Calculated properties

r²SCAN run on PdCo4S8 (space group No. 12) finished: ΔHf = -0.41 eV/atom
r²SCAN run on RhNi6Cr (space group No. 187) finished: ΔHf = 0.04 eV/atom
r2SCAN+U shifted to the HSE06 gap run on FeP2O7 (space group No. 9) finished: refractive index extrapolated to infinite wavelength = 1.85, ε∞ = 3.41, refractive index at 589 nm = 2.23, birefringence Δn at long wavelengths = 0.373, birefringence (λ = 589 nm) = 0.913, absorption threshold for vertical transitions at α = 1 μm⁻¹ = 2.20 eV
r²SCAN run on Zn5Cu4Sr2 (space group No. 12) finished: ρλ along the worst axis = 23.6 ×10⁻¹⁶ Ω m²
r²SCAN run on Sr2Fe(CN)2 (space group Ibam) finished: electron DOS effective mass = 6.0 mₑ, effective density of states at the conduction band edge at 300 K = 3.7e+20 cm⁻³, CB1–CB2 separation = 0.14 eV, hole eff. mass = 0.99 mₑ, DOS effective mass m*_DOS (holes) = 1.8 mₑ, NV (300 K) = 6e+19 cm⁻³
r²SCAN run on Ru3Sr4O10 (space group No. 139) finished: mean atoms-in-molecules (AIM) basin volume for Sr = 16.0 Å³, mean atoms-in-molecules (AIM) basin volume for Ru = 10.1 Å³, mean atoms-in-molecules (AIM) basin volume for O = 12.4 Å³
r2SCAN+U run on BiCuNiO4 (space group Imma) finished: largest local spin moment inside an integration sphere = 1.69 μB, stabilization energy of the best altermagnetic state over the best competing magnetic state = -9.8 meV per magnetic atom
r2SCAN+U shifted to the HSE06 gap run on SnCo3O8 (space group No. 186) finished: refractive index extrapolated to infinite wavelength = 2.66, ε∞ = 7.06, refractive index at 589 nm = 2.97, birefringence Δn at long wavelengths = 0.266, birefringence (λ = 589 nm) = 0.356, absorption threshold for vertical transitions at α = 1 μm⁻¹ = 2.57 eV
r²SCAN run on Er2Au2Sn (space group P42/mnm) finished: imaginary part of the interband dielectric function at 3 eV = 14, imaginary part of the interband dielectric function at 5 eV = 5.5
r2SCAN+rVV10 run on LaSe2F (space group No. 6) finished: bulk modulus = 41 GPa
r²SCAN run on AlZn2La8 (space group No. 12) finished: small-sphere absorption in water over the 400–700 nm range = 15 μm²/μm³, small-sphere absorption in water over the 700–1350 nm range = 3.7 μm²/μm³
r²SCAN run on La6CoZn2 (space group P-62m) finished: density ρ = 6.67 g/cc